Simulation summary

Task: estimate the transition-state theory on HSE06-D3(BJ)//r2SCAN+rVV10 result for the reaction [C3H7O]* + Hf(NMe2)4 → NMe2* + [C3H7O]Hf(NMe2)3 (Hf(NMe2)4 = tetrakis(dimethylamido)hafnium) at a full inhibitor layer of isopropanol (bound by iPrOH + OH* → C3H7O* + H2O; 5.0 per nm²), less one molecule per cell, on a-HfO$_2$ (6.7 OH/nm²) (1.19 nm² supercell, gas pressure 10 Pa) (remark: not checked against measurements; an unconfirmed saddle; one patch of a glass that a learned potential made; with estimated vibrations).
Answer: common logarithm of the forward reaction rate coefficient (per second, from the adsorbed state) at 250 °C -23.3

Q: What does transition-state theory on rev-vdW-DF2//r2SCAN+rVV10 give for the reaction MoCl5 → MoCl4* + Cl* at a full inhibitor layer of ethanethiol (bound by EtSH → C2H5S* + ½ H2; 5.0 per nm²), less one molecule per cell, on bare TiN(100) (1.78 nm² cell, gas at 10 Pa) (remark: not checked against measurements; from a constrained structure, not a true saddle; the product can fall back, so it assumes a further step that takes 1 s; with estimated vibrations)?
A: The log10 of the site-normalised net rate (s⁻¹) at 250 °C, parallel reactions not considered is -3.1, the log10 of the site-normalised net rate (s⁻¹) at 400 °C, parallel reactions not considered is -2.3 and the log10 of the site-normalised net rate (s⁻¹) at 550 °C, parallel reactions not considered is -1.8.